Calculations on ordered Al1.5Ga0.5O3 in Cm with GGA-PBE (remark: doubtful: it includes the strain energy of another functional's geometry) yield a Ga2O3–Al2O3 mixing energy (C2/m endmembers as reference) of 2.056 meV/atom.
Calculations on a neutral Mg monovacancy in ordered Mg0.25Zn0.75O in Pmm2 (biaxially strained by -1% in the (001) plane, supercell of 32 atoms, pure-element chemical potentials) with DFT-LDA (remark: doubtful: it includes the strain energy of another functional's geometry) yield an E_form of 8.89 eV.
With DFT-LDA, we obtain for a sheet of MnPSe3 in R-3 (1 layer) (remark: not the ground state) an average DOS within approximately ±0.2 eV of the Fermi level of 0.405 states/eV per atom, a spin polarization ratio near the Fermi energy of 62.81 % and a largest single-site spin moment (m_max) of 4.290 μ_B.
With optB88-vdW, we obtain for the (010) surface of ZrP2 in Pnma (3.5 Å film) (remark: doubtful: it includes the strain energy of another functional's geometry) a surface formation energy of 1.27 J/m^2.